Calculated properties

| Crystal | System | Functional | Remark | Result |
|---|---|---|---|---|
| polar o-phase (Pca21) ZrO2 (010) film with 6 layers of metal ions and vacuum on both sides | polar axis c, with 1 HCl taken up on each face per 27 Å² cell | HSE06 on r2SCAN+rVV10 geometries | not checked against measurements; sensitive to the arrangement of H; the k-mesh can miss a band edge | mean IE of the two faces 8.47 eV; electron affinity referenced to the mean vacuum level of the two surfaces 3.57 eV; theoretical Eg (counting any surface states) 4.90 eV |
| a free-standing (-111) film of 5 cation layers cut from monoclinic (P21/c) Hf0.5Zr0.5O2 | Hf and Zr in alternate planes, with 2 H2O taken up on each face per 44 Å² cell | r2SCAN+rVV10 | the same calculation in HSE06 missed its lab check; sensitive to the arrangement of H; the k-mesh can miss a band edge | IP (bulk VBM, higher-vacuum-level side) 6.60 eV; IE from the bulk valence band edge (lower-E_vac face) 6.55 eV |
| a free-standing (001) film of 2 cation layers cut from tetragonal (P42/nmc) HfO2 | indexed on a 3.6 × 3.6 × 5.2 Å cell, bare, held to its symmetry | r2SCAN+rVV10 | the same calculation in HSE06 missed its lab check; keeps its phase only while its symmetry is held; the k-mesh can miss a band edge | bulk-referenced ionization potential (average of the two surfaces) 7.64 eV |